Calculated properties

NaUTeO6 (C2/m) / r²SCAN, of the electrons alone, at long wavelengths / refr. index: 2.234 / linear birefringence: 0.229
SbSI (C2/m) / r2SCAN / minimum directional electron effective mass: 0.33 m0 / heaviest principal electron mass: 5.38 m0 / electron effective mass for density of states calculations: 1.13 m0 / energy of the next band above the CBM at the same k-point, relative to the CBM: 0.39 eV / minimum energy separation to the next conduction band for states near the CBM: 0.22 eV / m$_{h}$* along the lightest direction: 0.92 m0
Sc2PdPt (Fm-3m) / r2SCAN / planar-surface α$_{s}$: 37 % / localized surface plasmon resonance quality factor −ε$_{1}$/ε$_{2}$ at 633 nm: 0.91 / R at 633 nm: 60 % / visible light transmittance of a film 10 nm thick: 56 % / difference in reflectivity between polarization directions at a wavelength of 633 nm: 0 points / ω$_{p}$,mid/ω$_{p}$,max (principal values): 1
H1 Na5 O8 P2 (Pmn2$_{1}$, No. 31) / r2SCAN / static dielectric constant: 5.2